Calculated properties

Within r2SCAN, tetragonal LaHgPO (P4/nmm) is found to have a computed Eg (direct) of 0.507 eV.
AlBPSb (P3m1) was studied in PBEsol+SOC, where its harmonic mean of the directional hole effective masses equals 0.266 m_0.
Within PBEsol, RbKSrCaSb2 (Pmm2) is found to have a ⟨ε∞⟩ of 6.261 and a directionally averaged long-wavelength refractive index of 2.502.
Within PBEsol, orthorhombic CoNiAgIr (Pmm2) is found to have a compression modulus of 194 GPa.
tetragonal Sc2VZn (P4/mmm) was studied in MS1 (remark: not the ground state; doubtful: it includes the strain energy of another functional's geometry), where its ΔEf equals 0.01 eV atom⁻¹.
Ta3Nb4 (I4/mmm) (-1.5% biaxial strain in the (110) plane) was studied in PET-OMat-S (machine-learned potential), where its frequency of the lowest Γ-point optical mode (negative values denote imaginary frequencies) equals 27.32 cm⁻¹.
Within r²SCAN+D3(BJ), BaMgAsH (P3m1) is found to have a ⟨ε∞⟩ of 7.185, a directionally averaged long-wavelength refractive index of 2.680 and a Δn (ne − no) of -0.092.
Within N12, tetragonal Ba2IrZnN (P4/mmm) (uniaxially strained by +2% along [110]) is found to have a frequency of the lowest Γ-point optical mode (negative values denote imaginary frequencies) of -42.16 cm⁻¹.
orthorhombic CaCu2In (Pmma) was studied in SevenNet-l3i5 (machine-learned potential), where its ΔEf equals -0.24 eV atom⁻¹.
tetragonal MgBi2O6 (P42/mnm) was studied in HSE06, where its computed Eg (direct) equals 1.211 eV. Experimentally, it has an optical gap of 1.8 eV (diffuse reflectance).
tetragonal RhPd (P4/mmm) was studied in PBEsol, where its room-temperature resistivity equals 7.9 micro-ohm cm.
orthorhombic ordered W0.75Mo0.25S2 (Pmm2) was studied in r2SCAN (remark: doubtful: it includes the strain energy of another functional's geometry), where its ΔEf equals -0.92 eV atom⁻¹.
Within PET-MAD-S 1.6 (machine-learned potential), rhombohedral SrClBr (R-3m) (+0.5% equibiaxial strain in (11-20)) is found to have an atomic volume of 31.3 Å³ per atom.
Within HSE06, orthorhombic Ta3NbRh4In2 (Amm2) is found to have a mean density of states in a window of roughly ±0.2 eV centred on EF of 0.404 states/eV per atom.
orthorhombic Be2Zn2S3Te (Amm2) (at p = 4 GPa) was studied in r2SCAN, where its atomic volume equals 18.1 Å³ per atom.
tetragonal BeAg2TiS4 (I-42m) (-3% strain along [100], no Poisson relaxation) was studied in HSE06, where its frequency of the lowest Γ-point optical mode (negative values denote imaginary frequencies) equals 49.80 cm⁻¹.